At the DFT (PBE) level, NbTi2HfSi8 (Amm2) shows a density of states within about 0.4 eV of the Fermi level of 0.350 states/eV per atom.

At the WC level, AgPtRu2 (P3m1) (ε_biax = -1.5% in the (0001) plane) shows a density of states within about 0.4 eV of the Fermi level of 0.689 states/eV per atom.

According to r2SCAN meta-GGA, NiCo7Ta4 (C2/m) has a density of states within about 0.4 eV of the Fermi level of 1.126 states/eV per atom, a spin polarisation near the Fermi level of -5.20 % and a largest spin moment on one atom of 1.414 μB.

According to DFT (PBE), AuPdSn2 (P-31m) (at 4 GPa) (remark: doubtful) has a density of states within about 0.4 eV of the Fermi level of 0.365 states/eV per atom.